Computed values

[r²SCAN+rVV10] Co (0001) coating on Sc2Si2O7 (110) (remark: this method failed a lab check: a work of adhesion's change between two substrates): work of separation = 0.96 J/m^2, metal–substrate work of adhesion Wa (not exceeding 2σ_metal) = 0.96 J/m^2, angle of contact = 129 deg